According to GFN1-xTB (tight binding), Si₆Ge₅Sn [Cm, No. 8] (remark: without LO-TO splitting) has a highest-frequency Γ mode without LO–TO splitting of 465 1/cm.